Computed values

rev-vdW-DF2 predicts that C2HgN2 (I-42d, #122) (remark: doubtful: it relaxed to a cell whose proportions differ from the given one's by over 8%) has a hole mass (harmonic mean over directions) of 2.030 m_e.
rev-vdW-DF2 predicts that hexagonal HgO ((10-10)-plane biaxial strain: +0.75%) (remark: doubtful) has a hole mass (harmonic mean over directions) of 1.671 m_e.
DFT (PBEsol) predicts that Be2C3 (Pnnm) has a hole mass (harmonic mean over directions) of 0.921 m_e.
AM05 predicts that wolframite-type NbInO4 ((001)-plane biaxial strain: -1%) (remark: doubtful) has a hole mass (harmonic mean over directions) of 1.964 m_e.